Calculated properties

Crystal & Case & Functional & Remark & Result \\
\hline
(2×1) reconstruction of clean Si(001) & band of the bend of SiH bonded to three Si (2 modes per cell) at the reacting site after the step SiH3Cl(g) → SiH2Cl* + H* (at the two atoms of one dimer (bare Si and bare Si)), 2.4 nm² cell & PBEsol & not checked against measurements; the product may have lower forms & infrared intensity (per cell, field normal to the surface) 0.2 km/mol \\
α-cristobalite SiO₂(101) at a coverage of 4.9 NH₂ nm⁻² & band of the umbrella of CH3 bonded to N (3 modes per cell) at the reacting site after the step N-H* + Hf(NEtMe)4 → N-Hf(NEtMe)3* + HNEtMe, 1.6 nm² cell & r²SCAN+rVV10 & not checked against measurements; one of several forms of this termination; the product may have lower forms & infrared intensity (per cell, field normal to the surface) 0.9 km/mol \\
hydroxyl-covered (0001) face of alpha-Al₂O₃ with 15.3 bridged OH groups/nm² & band of the O-H stretch of hydrogen-bonded OH bonded to two Al (2 modes per cell) at the reacting site before the step O-H* + HfI4 → O-HfI3* + HI, 1.4 nm² cell & r²SCAN+rVV10 & not checked against measurements & infrared intensity (per cell, field normal to the surface) 0.6 km/mol \\
H/Ge(001)-(2×1) (fully covered apart from the reacting sites) & band of the symmetric Ge-H stretch of GeH3 bonded to Ge (one mode per cell) at the reacting site before the step GeH3* → GeH* + H2(g) (at the two atoms of one dimer (Ge-GeH3 and Ge-H)), 2.6 nm² cell & PBEsol & not checked against measurements; rough, from few k-points & infrared intensity (per cell, summed over both in-plane directions) 57 km/mol \\
hydroxylated monoclinic HfO2(-111), with 2.3 terminal OH and 2.3 bridging OH per nm² & band of the O-H stretch of OH bonded to two Hf (one mode per cell) at the reacting site before the step O-H* + O-HfCl3* → (O)2HfCl2* + HCl (earlier: HfCl4 binds at O-H and loses Cl as HCl), 1.3 nm² cell & r²SCAN+rVV10 & not checked against measurements & infrared intensity (per cell, field normal to the surface) 1.9 km/mol \\
saturated AlN(101̄0) with one Al–NH₂ bond per topmost Al and one N–H bond per topmost N & band of the N-H stretch of weakly hydrogen-bonded NH bonded to three Al (one mode per cell) at the reacting site after the step N-H* + SiMe3(NMe2) → N-SiMe3* + HNMe2, 0.9 nm² cell & PBEsol & not checked against measurements; the product may have lower forms & infrared intensity (per cell, field normal to the surface) 16 km/mol \\
β-Si₃N₄(0001) functionalized with NH₂ at 6.0/nm² and NH at 6.0/nm² & band of the C-H stretch of CH2 bonded to C and N (the lower in wavenumber of 2 such; 4 modes per cell) at the reacting site after the step N-H* + Hf(NEtMe)4 → N-Hf(NEtMe)3* + HNEtMe, 1.5 nm² cell & PBEsol & not checked against measurements; the product may have lower forms; rough, from few k-points & infrared intensity (per cell, summed over both in-plane directions) 710 km/mol \\
adsorbate-free Co(0001) & band of the symmetric C-H stretch of CH3 bonded to C (one mode per cell) at the reacting site after the step EtSH → SEt* + H* (EtSH dissociates at a bond to H), 0.8 nm² cell & PBEsol & not checked against measurements; the product may have lower forms & infrared intensity (per cell, field normal to the surface) 3.4 km/mol \\